DFT results

We ran rigid-ion Morse (force field) on Li₂ZnTi₃O₈ [P2₁3, cubic] (+1.6% biaxial strain in the (001) plane) and found that its energy relative to the unstrained structure is 2.884 meV/atom and its mean in-plane stress (negative in compression) is 2.658 GPa.
When cesium diuranate [C2/m, monoclinic] (+2.25% biaxial strain in the (001) plane) is calculated with LDA, the energy relative to the unstrained structure is 11.80 meV/atom and the mean in-plane stress (negative in compression) is 4.351 GPa.
We ran N12 on ordered HgS₀.₂₅Se₀.₅Te₀.₂₅ [R3m, rhombohedral] (+0.75% biaxial strain in the (10-10) plane) and found that its energy relative to the unstrained structure is 0.521 meV/atom and its mean in-plane stress (negative in compression) is 0.449 GPa.
We ran PBEsol+D3 on ordered CdS₀.₅Se₀.₅ [R3̄m, rhombohedral] (+3% shear strain between [1-100] and [11-20]) and found that its energy relative to the unstrained structure is 2.063 meV/atom and its stress in shear is 1.124 GPa.
When ε-iron (+2.4% shear strain between [11-20] and [1-100]) is calculated with PET-OMAD-S (machine-learned potential), the energy relative to the unstrained structure is 3.237 meV/atom and the stress in shear is 4.436 GPa.
When Na2CO3 [P63/mmc] (-0.5% biaxial strain in the (0001) plane) is calculated with PET-OMat-S (machine-learned potential), the energy relative to the unstrained structure is 0.248 meV/atom and the mean in-plane stress (negative in compression) is -0.629 GPa.
When ZrTi2N3 [I4/mmm] (-2.25% uniaxial strain along [110]) is calculated with PBEsol (remark: doubtful), the energy relative to the unstrained structure is 9.406 meV/atom.
When wurtzite CdSe [P63mc] (+4.5% shear strain between [11-20] and [0001]) is calculated with Stillinger-Weber (force field), the energy relative to the unstrained structure is 5.050 meV/atom and the stress in shear is 1.295 GPa.
We ran rVV10 on C₁₈H₈N₄O₂ [C2/m, monoclinic] (+1% uniaxial strain along [100]) and found that its energy relative to the unstrained structure is 0.040 meV/atom and its σ (uniaxial, tension positive) is 0.081 GPa.
When Ge₂Si₂C [Imm2, orthorhombic] (-3.6% biaxial strain in the (100) plane, other dimensions held) is calculated with PET-OMat-S (machine-learned potential), the energy relative to the unstrained structure is 35.77 meV/atom and the mean in-plane stress (negative in compression) is -9.844 GPa.
When ScPt6Ag [P4/mmm] (+0.8% biaxial strain in the (001) plane) is calculated with MACE-MPA-0 (machine-learned potential), the energy relative to the unstrained structure is 1.257 meV/atom and the mean in-plane stress (negative in compression) is 1.536 GPa.
We ran PBEsol on Zr₃MoRu₂Si₃ [Amm2, orthorhombic] (-1% uniaxial strain along [001]) and found that its energy relative to the unstrained structure is 1.483 meV/atom and its σ (uniaxial, tension positive) is -2.779 GPa.
We ran MACE-MPA-0 (machine-learned potential) on Pb₃ZrTiRuO₉ [Amm2, orthorhombic] (+2.4% biaxial strain in the (100) plane) and found that its energy relative to the unstrained structure is 6.773 meV/atom and its mean in-plane stress (negative in compression) is 3.040 GPa.
We ran SevenNet-l3i5+D3(BJ) (machine-learned potential) on Ag₅PO₄F₂ [Amm2, orthorhombic] (-1.5% uniaxial strain along [100]) and found that its energy relative to the unstrained structure is 0.535 meV/atom and its σ (uniaxial, tension positive) is -0.846 GPa.
When In2Cu2Hf2Se5S [Pm] (+3% uniaxial strain along [100], other dimensions held) is calculated with MACE-MPA-0 (machine-learned potential), the energy relative to the unstrained structure is 2.407 meV/atom and the σ (uniaxial, tension positive) is 0.992 GPa.
We ran SOGGA on Ti₂CdI₄ [C2/m, monoclinic] (+0.8% biaxial strain in the (001) plane) and found that its energy relative to the unstrained structure is 0.350 meV/atom and its mean in-plane stress (negative in compression) is 0.354 GPa.